{"compound": "CuZr2S4", "space_group": "Fd-3m", "method": "r2SCAN+rVV10, from the Fermi surface", "average plasma frequency [eV]": 3.29}
{"compound": "LiNiSn2", "space_group": "R3m", "method": "r2SCAN, from the Fermi surface", "average plasma frequency [eV]": 5.83}
{"compound": "Ba4OF3", "space_group": "R-3m", "method": "r2SCAN, from the Fermi surface", "average plasma frequency [eV]": 2.63}
{"compound": "HfTaC2", "space_group": "R-3m", "method": "r2SCAN, from the Fermi surface", "average plasma frequency [eV]": 5.11}
{"compound": "BaCd", "space_group": "Pm-3m", "method": "r2SCAN+rVV10, from the Fermi surface", "average plasma frequency [eV]": 4.70}
{"compound": "Hf3ZnN", "space_group": "Cmcm", "method": "r2SCAN+rVV10, from the Fermi surface", "average plasma frequency [eV]": 3.89}
{"compound": "Mg4Hg3Ga", "space_group": "P4/mmm", "method": "r2SCAN+rVV10, from the Fermi surface", "average plasma frequency [eV]": 9.17}
{"compound": "Ni4Cu3Si", "space_group": "I4/mmm", "method": "r2SCAN, from the Fermi surface", "average plasma frequency [eV]": 5.39}
{"compound": "Bi3MgO7", "space_group": "Pnma", "method": "r2SCAN, from the Fermi surface", "average plasma frequency [eV]": 1.66}
{"compound": "Nb2C", "space_group": "Pnma", "method": "r2SCAN, from the Fermi surface", "average plasma frequency [eV]": 2.26}
{"compound": "Ni3Pd4", "space_group": "R-3m", "method": "r2SCAN, from the Fermi surface", "average plasma frequency [eV]": 5.36}
{"compound": "Pd4Ag3", "space_group": "Immm", "method": "r2SCAN, from the Fermi surface", "average plasma frequency [eV]": 5.42}
{"compound": "indium monosulfide (InS)", "space_group": "Fm-3m", "method": "r2SCAN+rVV10, from the Fermi surface", "average plasma frequency [eV]": 6.46}
{"compound": "TiMoRe2", "space_group": "Fm-3m", "method": "r2SCAN, from the Fermi surface", "average plasma frequency [eV]": 3.95}
{"compound": "Ca2InGe2", "space_group": "P4/mbm", "method": "r2SCAN, from the Fermi surface", "average plasma frequency [eV]": 3.76}
{"compound": "Ca3Pd2", "space_group": "I4/mmm", "method": "r2SCAN+rVV10, from the Fermi surface", "average plasma frequency [eV]": 3.93}
{"compound": "Sc3S2", "space_group": "R-3m", "method": "r2SCAN+rVV10, from the Fermi surface", "average plasma frequency [eV]": 2.63}
{"compound": "Cu4Au3Al2", "space_group": "P-1", "method": "r2SCAN, from the Fermi surface", "average plasma frequency [eV]": 6.93}
{"compound": "CaInP", "space_group": "P4/nmm", "method": "r2SCAN+rVV10, from the Fermi surface", "average plasma frequency [eV]": 3.58}
{"compound": "InZr4Se8", "space_group": "R-3m", "method": "r2SCAN+rVV10, from the Fermi surface", "average plasma frequency [eV]": 1.98}
{"compound": "MgAg6In2", "space_group": "P42/mnm", "method": "r2SCAN, from the Fermi surface", "average plasma frequency [eV]": 7.05}
{"compound": "Na3Sr3Zn", "space_group": "Imm2", "method": "r2SCAN, from the Fermi surface", "average plasma frequency [eV]": 3.46}
{"compound": "TaW3", "space_group": "Fm-3m", "method": "r2SCAN, from the Fermi surface", "average plasma frequency [eV]": 6.94}
{"compound": "InSnO2", "space_group": "R-3m", "method": "r2SCAN, from the Fermi surface", "average plasma frequency [eV]": 5.79}
{"compound": "Y2AsS", "space_group": "R-3m", "method": "r2SCAN, from the Fermi surface", "average plasma frequency [eV]": 4.99}
{"compound": "ScAg2Al", "space_group": "Fm-3m", "method": "r2SCAN, from the Fermi surface", "average plasma frequency [eV]": 4.90}
{"compound": "AcNi2Si2", "space_group": "C2/c", "method": "r2SCAN, from the Fermi surface", "average plasma frequency [eV]": 3.40}
{"compound": "HfTa2Te6", "space_group": "C2/m", "method": "r2SCAN+rVV10, from the Fermi surface", "average plasma frequency [eV]": 2.01}
{"compound": "MgHf3N4", "space_group": "Pm-3m", "method": "r2SCAN, from the Fermi surface", "average plasma frequency [eV]": 6.71}
{"compound": "MgCu4In", "space_group": "F-43m", "method": "r2SCAN, from the Fermi surface", "average plasma frequency [eV]": 6.92}
{"compound": "Ba4SI3", "space_group": "P2/c", "method": "r2SCAN, from the Fermi surface", "average plasma frequency [eV]": 2.29}
{"compound": "Hf2InN", "space_group": "P63/mmc", "method": "r2SCAN, from the Fermi surface", "average plasma frequency [eV]": 4.06}